First-principles data

r²SCAN + T-matrix gives an Al interstitial in magnesia (MgO) (Fm-3m, No. 225) (in the q = +3 charge state) (remark: not checked against measurements; the defect's scattering is probably a little low; a charged defect's resonance can depend on the cell's size) a frequency of the lowest phonon-scattering resonance, sharp or broad, determined from scattering phase shifts of 4.0 THz. PBEsol (partly with r²SCAN force constants) + T-matrix gives F on the O site in monoclinic hafnia (P21/c, No. 14) (-1 charged defect at the triply coordinated oxygen position) (remark: not checked against measurements; the defect's scattering is probably a little low; a charged defect's resonance can depend on the cell's size; the change in the bonds probably reaches beyond the atoms calculated; the host's anharmonic force constants fit less well than usual; sensitive to a small gap between the defect's levels) a frequency of the lowest phonon-scattering resonance, sharp or broad, determined from scattering phase shifts of 6.5 THz. r²SCAN + T-matrix predicts that F on C's site in 4H-SiC (P63mc) (4H polytype, hexagonal (h) C site, charge -1, F relaxed off the site) (remark: not checked against measurements; the defect's scattering is probably a little low; a charged defect's resonance can depend on the cell's size) has a frequency of the lowest phonon-scattering resonance, sharp or broad, determined from scattering phase shifts of 4.7 THz. r²SCAN + T-matrix gives a Fe interstitial in cubic boron nitride (charge state -1, 1 unpaired electron) (remark: not checked against measurements; the defect's scattering is probably a little low; a charged defect's resonance can depend on the cell's size; leaves out scattering by the defect's spin or reorientation) a frequency of the lowest phonon-scattering resonance, sharp or broad, determined from scattering phase shifts of 4.0 THz. PBEsol (partly with r²SCAN force constants) + T-matrix gives V on Al's site in α-Al2O3 (R-3c) (charge -1, 3 unpaired electrons) (remark: not checked against measurements; the defect's scattering is probably a little low; a charged defect's resonance can depend on the cell's size; leaves out scattering by the defect's spin or reorientation) a frequency of the lowest phonon-scattering resonance, sharp or broad, determined from scattering phase shifts of 10 THz. r²SCAN + T-matrix predicts that Fe on Sn's site in rutile SnO2 (P42/mnm) (charge +1, 3 unpaired electrons) (remark: not checked against measurements; the defect's scattering is probably a little low; a charged defect's resonance can depend on the cell's size; leaves out scattering by the defect's spin or reorientation; the change in the bonds probably reaches beyond the atoms calculated) has a frequency of the lowest phonon-scattering resonance, sharp or broad, determined from scattering phase shifts of 6.1 THz. r²SCAN + T-matrix predicts that W on Al's site in zinc-blende AlP (F-43m) (charge +1, 2 unpaired electrons) (remark: not checked against measurements; the defect's scattering is probably a little low; a charged defect's resonance can depend on the cell's size; leaves out scattering by the defect's spin or reorientation) has a frequency of the lowest phonon-scattering resonance, sharp or broad, determined from scattering phase shifts of 2.4 THz. PBEsol (partly with r²SCAN force constants) + T-matrix predicts that interstitial Cl in diamond cubic Si (Fd-3m) (charge +1) (remark: not checked against measurements; from a small supercell, whose images affect the defect strongly; rough, as an atom is too loosely held to be harmonic) has a frequency of the lowest phonon-scattering resonance, sharp or broad, determined from scattering phase shifts of 1.6 THz.